Q: What does r2SCAN give for MgMn4S5 (space group I4/mmm)?
A: The volume is 17.3 Å^3/atom.